Calculations on an aluminum interstitial defect in diamond (carbon) (net charge +2, 1 unpaired e⁻, 1E20 defects/cc, temperature 300 K, relaxation-time approx., free-carrier scattering omitted) with HSE06 (partly with r²SCAN force constants) + T-matrix and Boltzmann transport (remark: the same calculation in r2SCAN missed its lab check on dopants that give free carriers; leaves out scattering by the defect's spin or reorientation; from a small supercell, whose images affect the defect strongly) yield a frequency below which phonons contribute 50% of κL of 4.5 THz and a phonon mean-free-path threshold below which 50% of heat conduction occurs of 2900 nm.
With PBEsol (partly with r²SCAN force constants) + T-matrix and Boltzmann transport, we obtain for interstitial O in 4H-SiC (P63mc) (4H polytype, charge -2, no free-carrier scattering, 1e20 defects/cm³, 300 K, relaxation-time approximation) (remark: the same calculation in r2SCAN missed its lab check on dopants that give free carriers; the defect's scattering is probably a little low) a frequency below which phonons contribute 50% of κL of 3.7 THz and a phonon mean-free-path threshold below which 50% of heat conduction occurs of 900 nm.
Calculations on nitrogen on the oxygen site in β-gallium(III) oxide (threefold (two tetrahedral Ga neighbors) O site, neutral, 1 unpaired electron, 1e20 defects/cm³, 300 K, relaxation-time approximation) with PBEsol (partly with r²SCAN force constants) + T-matrix and Boltzmann transport (remark: the same calculation in r2SCAN missed its lab check; leaves out scattering by the defect's spin or reorientation) yield a frequency below which phonons contribute 50% of κL of 2.2 THz and a phonon mean-free-path threshold below which 50% of heat conduction occurs of 76 nm.
With PBEsol (partly with r²SCAN force constants) + T-matrix and Boltzmann transport, we obtain for arsenic on the aluminum site in w-aluminum nitride (1e20 neutral defects per cm³ at 300 K, in the relaxation time approximation) (remark: the same calculation in r2SCAN missed its lab check) a frequency below which phonons contribute 50% of κL of 5.5 THz and a phonon mean-free-path threshold below which 50% of heat conduction occurs of 57 nm.
With r²SCAN + T-matrix and Boltzmann transport, we obtain for antimony on the gallium site in 3C-gallium phosphide (1e20 neutral defects per cm³ at 300 K, in the relaxation time approximation) (remark: this method missed its lab check; its structure depends on the supercell's size) a frequency below which phonons contribute 50% of κL of 2.4 THz and a phonon mean-free-path threshold below which 50% of heat conduction occurs of 83 nm.
Calculations on niobium on the magnesium site in B1 magnesium oxide (neutral charge state, spin moment 3 μB, defect density 1×10²⁰ cm⁻³, within the RTA at 300 K) with HSE06 (partly with r²SCAN force constants) + T-matrix and Boltzmann transport (remark: the same calculation in r2SCAN missed its lab check; leaves out scattering by the defect's spin or reorientation) yield a frequency below which phonons contribute 50% of κL of 5.9 THz and a phonon mean-free-path threshold below which 50% of heat conduction occurs of 26 nm.
With PBEsol (partly with r²SCAN force constants) + T-matrix and Boltzmann transport, we obtain for antimony on the boron site in cubic boron phosphide (net charge +1, 1 unpaired e⁻, 1E20 defects/cc, temperature 300 K, relaxation-time approx., free-carrier scattering omitted) (remark: the same calculation in r2SCAN missed its lab check on dopants that give free carriers; leaves out scattering by the defect's spin or reorientation; from a small supercell, whose images affect the defect strongly) a frequency below which phonons contribute 50% of κL of 5.7 THz and a phonon mean-free-path threshold below which 50% of heat conduction occurs of 110 nm.
With HSE06 (partly with r²SCAN force constants) + T-matrix and Boltzmann transport, we obtain for silver on the aluminum site in sapphire (aluminum oxide) (q = -2, Ag relaxed off-site, no electron–phonon scattering, defect density 1e20 cm⁻³, T = 300 K, relaxation time approximation) (remark: the same calculation in r2SCAN missed its lab check on dopants that give free carriers; the defect's scattering is probably a little low; may not be converged in the phonon mesh) a frequency below which phonons contribute 50% of κL of 5.2 THz and a phonon mean-free-path threshold below which 50% of heat conduction occurs of 34 nm.
With HSE06 (partly with r²SCAN force constants) + T-matrix and Boltzmann transport, we obtain for Er on In's site in zinc-blende InAs (F-43m) (neutral, 1e20 defects/cm³, 300 K, relaxation-time approximation) (remark: the same calculation in r2SCAN missed its lab check) a frequency below which phonons contribute 50% of κL of 0.95 THz and a phonon mean-free-path threshold below which 50% of heat conduction occurs of 320 nm.
With HSE06 (partly with r²SCAN force constants) + T-matrix and Boltzmann transport, we obtain for antimony on the aluminum site in zinc-blende aluminum arsenide (1e20 neutral defects per cm³ at 300 K, in the relaxation time approximation) (remark: the same calculation in r2SCAN missed its lab check; from a small supercell, whose images affect the defect strongly; the force constants are rough) a frequency below which phonons contribute 50% of κL of 2.9 THz and a phonon mean-free-path threshold below which 50% of heat conduction occurs of 52 nm.